Calculated properties

PBEsol gives a (100) film of WGeSi (about 8 Å thick, with Ta for the outermost Ge) a work function of 4.44 eV.
PBE gives a neutral Co vacancy (next to 6 Co, 4 Mn and 2 Ni) in MnCo2Ni (Pmm2) (32-atom cell) an average outward displacement of the defect's nearest neighbors of -0.030 Å and a maximum host-atom displacement Δr_max of 0.062 Å.
LDA predicts that a (001) surface slab of MnP (manganese phosphide) (about 9 Å thick, with As for the outermost P) (remark: doubtful: the cells may be in different spin or electronic states, so their differences needn't come from the stated change) has a work function of 5.10 eV.
PBE predicts that a 2D form of HfSe2SnTe2 has a density of states within about 0.4 eV of the Fermi energy of 0.289 states/eV per atom.
PBEsol gives a selenium dopant on an antimony site in Na3As-type rubidium antimonide (1 in 6) (remark: doubtful: the moment doesn't fit the electron count, so bands are partly filled on this k-mesh) a cell spin magnetic moment of 0.636 μB and a max. atomic spin moment ms of 0.012 μB.
PBE+D3(BJ) gives an indium dopant on a cadmium site in defect chalcopyrite cadmium gallium telluride (1 in 5) a computed largest gap near EF of 0.856 eV and a computed HOMO-LUMO gap of 0.000 eV.
HSE06@PBE predicts that the (100) surface of HfO2 (Pca21) (5.3 Å film) has an ionization energy of 8.51 eV.
PBE+D3(BJ) gives a 2D form of PdAs2 (palladium diarsenide) (#139) (5 layers) (remark: doubtful) a work function of 3.99 eV.